harmonic transition-state theory on optB88-vdW//rev-vdW-DF2 run on elementary step COH* → CO* + H* over the silicon-terminated (021) facet of C49-phase TiSi2 (axis convention a < c < b) (remark: the same calculation in rev-vdW-DF2 missed its lab check on barriers) finished: log10 of the forward rate constant in s⁻¹ (200 °C) = 7.0, log10 of the forward rate constant in s⁻¹ (300 °C) = 7.9, log10 of the forward rate constant in s⁻¹ (400 °C) = 8.6, log10 of the backward rate constant in s⁻¹ (300 °C, per site at unit coverages) = 0.5
harmonic transition-state theory on RPBE//rev-vdW-DF2 run on the reaction CH3CH2C(C)O* + O* → CH3CHC(C)O* + OH* on Ru(10-15) finished: log10 of the forward rate constant in s⁻¹ (200 °C, per site at unit coverages) = 1.1, log10 of the forward rate constant in s⁻¹ (300 °C, per site at unit coverages) = 3.2, log10 of the forward rate constant in s⁻¹ (400 °C, per site at unit coverages) = 4.7, log10 of the backward rate constant in s⁻¹ (300 °C, per site at unit coverages) = 2.5
harmonic transition-state theory on rev-vdW-DF2 run on CHCHCCHC* dissociation into CHCCHC* and CH* on Co(0001) (remark: this method missed its lab check on barriers) finished: log10 of the forward rate constant in s⁻¹ (200 °C) = 1.8, log10 of the forward rate constant in s⁻¹ (300 °C) = 3.9, log10 of the forward rate constant in s⁻¹ (400 °C) = 5.3, log10 of the backward rate constant in s⁻¹ (300 °C, per site at unit coverages) = 4.0
harmonic transition-state theory on r2SCAN+rVV10//rev-vdW-DF2 run on CHCHCHC(a) → CCHCHC(a) + H(a) on the Al-terminated (001) face of θ-CuAl2 (remark: the same calculation in rev-vdW-DF2 missed its lab check on barriers) finished: log10 of the forward rate constant in s⁻¹ (200 °C) = -0.9, log10 of the forward rate constant in s⁻¹ (300 °C) = 1.6, log10 of the forward rate constant in s⁻¹ (400 °C) = 3.4, log10 of the backward rate constant in s⁻¹ (300 °C, per site at unit coverages) = 7.3
harmonic transition-state theory on r2SCAN+rVV10//rev-vdW-DF2 run on the reaction Mo(CO)(NO)* → Mo(CO)* + NO* on Mo(321) (remark: the same calculation in rev-vdW-DF2 missed its lab check on barriers) finished: log10 of the forward rate constant in s⁻¹ (200 °C) = 6.5, log10 of the forward rate constant in s⁻¹ (300 °C) = 7.7, log10 of the forward rate constant in s⁻¹ (400 °C) = 8.5, log10 of the backward rate constant in s⁻¹ (300 °C, per site at unit coverages) = 10.5
harmonic transition-state theory on optB88-vdW//rev-vdW-DF2 run on reaction cyclo[CH2CH2CH2CH2CH]* → cyclo[CH2CH2CH2CHCH]* + H* on Si-terminated Mo3Si(110) (remark: the same calculation in rev-vdW-DF2 missed its lab check on barriers) finished: log10 of the forward rate constant in s⁻¹ (200 °C) = 1.6, log10 of the forward rate constant in s⁻¹ (300 °C) = 3.6, log10 of the forward rate constant in s⁻¹ (400 °C) = 5.0, log10 of the backward rate constant in s⁻¹ (300 °C, per site at unit coverages) = 9.8
harmonic transition-state theory on r2SCAN+rVV10//rev-vdW-DF2 run on the reaction Al(CH3CH(CH2)CH3)3F* + TaF4* → Al(CH3CH(CH2)CH3)2F* + Ta(CH3CH(CH2)CH3)F4* on Al-terminated Al3Ta(110) (remark: the same calculation in rev-vdW-DF2 missed its lab check on barriers; the barrier may be too low, as DFT didn't follow the whole path) finished: log10 of the forward rate constant in s⁻¹ (200 °C, per site at unit coverages) = -2.0, log10 of the forward rate constant in s⁻¹ (300 °C, per site at unit coverages) = 0.4, log10 of the forward rate constant in s⁻¹ (400 °C, per site at unit coverages) = 2.2, log10 of the backward rate constant in s⁻¹ (300 °C, per site at unit coverages) = -2.5
harmonic transition-state theory on r2SCAN+rVV10//rev-vdW-DF2 run on surface decomposition of RuH(PF3)* to Ru(PF3)* + H* on the Al termination of RuAl(100) (remark: the same calculation in rev-vdW-DF2 missed its lab check on barriers) finished: log10 of the forward rate constant in s⁻¹ (200 °C) = 3.9, log10 of the forward rate constant in s⁻¹ (300 °C) = 5.4, log10 of the forward rate constant in s⁻¹ (400 °C) = 6.5, log10 of the backward rate constant in s⁻¹ (300 °C, per site at unit coverages) = 12.1
harmonic transition-state theory on r2SCAN+rVV10//rev-vdW-DF2 run on SiH2Cl(a) → SiHCl(a) + H(a) on NiSi(111)-Ni/Si (remark: the same calculation in rev-vdW-DF2 missed its lab check on barriers) finished: log10 of the forward rate constant in s⁻¹ (200 °C) = 9.3, log10 of the forward rate constant in s⁻¹ (300 °C) = 9.8, log10 of the forward rate constant in s⁻¹ (400 °C) = 10.3, log10 of the backward rate constant in s⁻¹ (300 °C, per site at unit coverages) = 4.8
harmonic transition-state theory on r2SCAN+rVV10//rev-vdW-DF2 run on the reaction C2H5* → C2H4* + H* on Al/Rh-terminated RhAl(110) (remark: the same calculation in rev-vdW-DF2 missed its lab check on barriers) finished: log10 of the forward rate constant in s⁻¹ (200 °C) = 8.9, log10 of the forward rate constant in s⁻¹ (300 °C) = 9.5, log10 of the forward rate constant in s⁻¹ (400 °C) = 9.9, log10 of the backward rate constant in s⁻¹ (300 °C, per site at unit coverages) = 3.3
harmonic transition-state theory on rev-vdW-DF2 run on the reaction TiH(NH)F* → Ti(NH)F* + H* on N/Ti-terminated TiN(100) (remark: this method missed its lab check on barriers) finished: log10 of the forward rate constant in s⁻¹ (200 °C) = -1.7, log10 of the forward rate constant in s⁻¹ (300 °C) = 0.9, log10 of the forward rate constant in s⁻¹ (400 °C) = 2.8, log10 of the backward rate constant in s⁻¹ (300 °C, per site at unit coverages) = 9.6
harmonic transition-state theory on rev-vdW-DF2 run on NO* → N* + O* on Al/Co-terminated CoAl(110) (remark: this method missed its lab check on barriers) finished: log10 of the forward rate constant in s⁻¹ (200 °C) = 9.3, log10 of the forward rate constant in s⁻¹ (300 °C) = 9.9, log10 of the forward rate constant in s⁻¹ (400 °C) = 10.3, log10 of the backward rate constant in s⁻¹ (300 °C, per site at unit coverages) = -8.9
harmonic transition-state theory on rev-vdW-DF2 run on the reaction CHC* → C2* + H* on Si-terminated Mo5Si3(110) (remark: this method missed its lab check on barriers; the barrier may be far too high, as the path may not begin at the reactant's lowest pose) finished: log10 of the forward rate constant in s⁻¹ (200 °C) = -3.3, log10 of the forward rate constant in s⁻¹ (300 °C) = -0.5, log10 of the forward rate constant in s⁻¹ (400 °C) = 1.4, log10 of the backward rate constant in s⁻¹ (300 °C, per site at unit coverages) = 6.6
harmonic transition-state theory on RPBE//rev-vdW-DF2 run on step Al(C2H5)* + H* ⟶ C2H6* + Al* on the mixed Al/Ir-terminated IrAl(110) slab finished: log10 of the forward rate constant in s⁻¹ (200 °C, per site at unit coverages) = -8.4, log10 of the forward rate constant in s⁻¹ (300 °C, per site at unit coverages) = -4.8, log10 of the forward rate constant in s⁻¹ (400 °C, per site at unit coverages) = -2.3, log10 of the backward rate constant in s⁻¹ (300 °C, per site at unit coverages) = 2.8
harmonic transition-state theory on r2SCAN+rVV10//rev-vdW-DF2 run on splitting of adsorbed CH3C(CH)N into adsorbed CH2C(CH)N and one hydrogen adatom on the silicon-terminated (10-11) plane of hexagonal MoSi2 (remark: the same calculation in rev-vdW-DF2 missed its lab check on barriers) finished: log10 of the forward rate constant in s⁻¹ (200 °C) = 2.5, log10 of the forward rate constant in s⁻¹ (300 °C) = 4.2, log10 of the forward rate constant in s⁻¹ (400 °C) = 5.5, log10 of the backward rate constant in s⁻¹ (300 °C, per site at unit coverages) = 5.1
harmonic transition-state theory on r2SCAN+rVV10//rev-vdW-DF2 run on NH2NH* → NHNH* + H* on Rh(111) (remark: the same calculation in rev-vdW-DF2 missed its lab check on barriers; the slab's lower magnetic state isn't used) finished: log10 of the forward rate constant in s⁻¹ (200 °C) = 3.5, log10 of the forward rate constant in s⁻¹ (300 °C) = 5.2, log10 of the forward rate constant in s⁻¹ (400 °C) = 6.5, log10 of the backward rate constant in s⁻¹ (300 °C, per site at unit coverages) = 5.4
harmonic transition-state theory on RPBE//rev-vdW-DF2 run on SiClN(CH3)2* → N(CH3)2* + SiCl* on Si-terminated NbSi2(10-12) finished: log10 of the forward rate constant in s⁻¹ (200 °C) = 10.1, log10 of the forward rate constant in s⁻¹ (300 °C) = 10.7, log10 of the forward rate constant in s⁻¹ (400 °C) = 11.1, log10 of the backward rate constant in s⁻¹ (300 °C, per site at unit coverages) = 7.1
harmonic transition-state theory on optB88-vdW//rev-vdW-DF2 run on *MoO2NCl + *H → *MoO2N + *HCl over Mo/N-terminated β-phase Mo2N(001) (remark: the same calculation in rev-vdW-DF2 missed its lab check on barriers; the program warned about an electronic state; only an estimate, as no saddle converged) finished: log10 of the forward rate constant in s⁻¹ (200 °C, per site at unit coverages) = -4.6, log10 of the forward rate constant in s⁻¹ (300 °C, per site at unit coverages) = -1.1, log10 of the forward rate constant in s⁻¹ (400 °C, per site at unit coverages) = 1.4, log10 of the backward rate constant in s⁻¹ (300 °C, per site at unit coverages) = 13.1
harmonic transition-state theory on r2SCAN+rVV10//rev-vdW-DF2 run on SiH3SiH2SiH2* → SiH3SiH2* + SiH2* on Si-terminated TaSi2(10-12) (remark: the same calculation in rev-vdW-DF2 missed its lab check on barriers) finished: log10 of the forward rate constant in s⁻¹ (200 °C) = 7.2, log10 of the forward rate constant in s⁻¹ (300 °C) = 8.3, log10 of the forward rate constant in s⁻¹ (400 °C) = 9.0, log10 of the backward rate constant in s⁻¹ (300 °C, per site at unit coverages) = 1.5
harmonic transition-state theory on rev-vdW-DF2 run on the reaction NH3* → NH2* + H* on Ir(111) (remark: this method missed its lab check on barriers) finished: log10 of the forward rate constant in s⁻¹ (200 °C) = 0.7, log10 of the forward rate constant in s⁻¹ (300 °C) = 2.7, log10 of the forward rate constant in s⁻¹ (400 °C) = 4.2, log10 of the backward rate constant in s⁻¹ (300 °C, per site at unit coverages) = 5.3, log10 of the reaction probability per collision from the gas (300 °C) = -2.2
harmonic transition-state theory on r2SCAN+rVV10//rev-vdW-DF2 run on the reaction Hf(HBr)(NH2)Br* → Hf(NH2)Br* + HBr* on Hf/N-terminated HfN(100) (remark: the same calculation in rev-vdW-DF2 missed its lab check on barriers; the program warned about an electronic state; freeing the products takes more than this barrier; only an estimate, as no saddle converged; a reactant or product has no intact minimum) finished: log10 of the forward rate constant in s⁻¹ (200 °C) = 11.0, log10 of the forward rate constant in s⁻¹ (300 °C) = 11.3, log10 of the forward rate constant in s⁻¹ (400 °C) = 11.5
harmonic transition-state theory on optB88-vdW//rev-vdW-DF2 run on the reaction Co(CO)(NO)* → Co(NO)* + CO* on Si-terminated CoSi2(111) (remark: the same calculation in rev-vdW-DF2 missed its lab check on barriers; no saddle, as the path falls straight to the products) finished: log10 of the forward rate constant in s⁻¹ (200 °C) = 5.2, log10 of the forward rate constant in s⁻¹ (300 °C) = 6.7, log10 of the forward rate constant in s⁻¹ (400 °C) = 7.8, log10 of the backward rate constant in s⁻¹ (300 °C, per site at unit coverages) = 1.0
harmonic transition-state theory on r2SCAN+rVV10//rev-vdW-DF2 run on the reaction CH2CH* → CH2C* + H* on Si-terminated PtSi(011) (axes b < a < c) (remark: the same calculation in rev-vdW-DF2 missed its lab check on barriers) finished: log10 of the forward rate constant in s⁻¹ (200 °C) = -8.1, log10 of the forward rate constant in s⁻¹ (300 °C) = -4.3, log10 of the forward rate constant in s⁻¹ (400 °C) = -1.7
harmonic transition-state theory on RPBE//rev-vdW-DF2 run on dissociation of adsorbed CH2NCH2 into CH2NCH* and H* on Si-terminated t-WSi2(112) (tetragonal) finished: log10 of the forward rate constant in s⁻¹ (200 °C) = 0.9, log10 of the forward rate constant in s⁻¹ (300 °C) = 3.0, log10 of the forward rate constant in s⁻¹ (400 °C) = 4.5, log10 of the backward rate constant in s⁻¹ (300 °C, per site at unit coverages) = 4.7
harmonic transition-state theory on optB88-vdW//rev-vdW-DF2 run on the reaction Ta(NH3)I* → Ta(NH3)* + I* on N-terminated ε-TaN(10-11) (remark: the same calculation in rev-vdW-DF2 missed its lab check on barriers) finished: log10 of the forward rate constant in s⁻¹ (200 °C) = 9.7, log10 of the forward rate constant in s⁻¹ (300 °C) = 10.2, log10 of the forward rate constant in s⁻¹ (400 °C) = 10.5, log10 of the backward rate constant in s⁻¹ (300 °C, per site at unit coverages) = 10.1
harmonic transition-state theory on RPBE//rev-vdW-DF2 run on CH3CH(CH3)NHCCH(a) → CH3CH(CH3)NCCH(a) + H(a) on CoSi(100)-Co/Si finished: log10 of the forward rate constant in s⁻¹ (200 °C) = 3.9, log10 of the forward rate constant in s⁻¹ (300 °C) = 5.5, log10 of the forward rate constant in s⁻¹ (400 °C) = 6.7, log10 of the backward rate constant in s⁻¹ (300 °C, per site at unit coverages) = 8.2, log10 of the reaction probability per collision from the gas (300 °C) = 0.0
harmonic transition-state theory on RPBE//rev-vdW-DF2 run on bond scission in CCC* to give C2* and a carbon adatom on the Al-terminated (110) facet of γ-TiAl (remark: the surface itself rearranges; a much lower path may exist) finished: log10 of the forward rate constant in s⁻¹ (200 °C) = -4.7, log10 of the forward rate constant in s⁻¹ (300 °C) = -1.5, log10 of the forward rate constant in s⁻¹ (400 °C) = 0.7, log10 of the backward rate constant in s⁻¹ (300 °C, per site at unit coverages) = 2.7
harmonic transition-state theory on rev-vdW-DF2 run on surface decomposition of AlH(CH3)2F* to Al(CH3)2F* + H* on the Al termination of Al3Ti(110) (remark: this method missed its lab check on barriers) finished: log10 of the forward rate constant in s⁻¹ (200 °C) = 11.6, log10 of the forward rate constant in s⁻¹ (300 °C) = 11.6, log10 of the forward rate constant in s⁻¹ (400 °C) = 11.6, log10 of the backward rate constant in s⁻¹ (300 °C, per site at unit coverages) = 11.6